We ran r2SCAN on HSE06 geometries on Ir on Si's site in α-quartz SiO2 in P3221 (charge +2, spin 1/2, about C2 symmetry, nucleus: O with 2 Si at 1.59 to 1.64 Å, 3.36 Å from the atom with the most spin, mean of 2 alike) (remark: in a test radical the isotropic part was over 25% off the all-electron value) and found that its ¹⁷O A<sub>iso</sub> is -0.98 MHz and its anisotropic ¹⁷O hyperfine coupling constant b (A∥ = a + 2b) is -1.72 MHz.